Simulation summary

At the PBEsol level, Rb substituting for K in Fr2KFeF6 (Fm-3m) (1 in 4) shows a total spin moment m_s of the cell of 20 μ_B and a maximum spin magnetic moment on a single atom of 4.143 μ_B.

According to r2SCAN, a neutral Co vacancy (Vac_Co) (site 3 of 3) in NiCo3V2Si6 (R3m) (simulation box of 36 atoms) has an avg. 1NN radial relaxation around the defect (+ outward, − inward) of -0.161 Å and a maximum change in position of a host atom of 0.477 Å.

According to PBEsol, In substituting for Fe (InFe) in cubic FeSrO3 (substituted fraction x = 1/7) has an energy of substitution of 1.09 eV.

At the DD-r2SCANH+SOC level, ReMnCaO8 (Cm) shows a calculated electronic band gap of 5.00 eV.